DFT results

4-formula-unit SrTiO₃ perovskite supercell with 1 La substituted for Sr and 1 Al for Ti, lowest arrangement found, (001) film clamped to the lattice of SrRuO3, space group P1, pseudocubic axes a ≤ b by r2SCAN+rVV10 (remark: not checked against measurements; for one orientation of the dopants; omits the quantum motion that keeps real SrTiO3 non-polar; includes local shifts around the defects) → mean polar displacement of Ti along a 0.030 Å, mean polar displacement of Ti along b 0.006 Å, mean polar displacement of Ti along c 0.007 Å